DFT results

Cs<sub>2</sub>Pb<sub>2</sub>Cl<sub>3</sub>I<sub>2</sub>Br (Pmmm) by r2SCAN+SOC (remark: doubtful: it includes the strain energy of another functional's geometry) → formation energy -1.51 eV per atom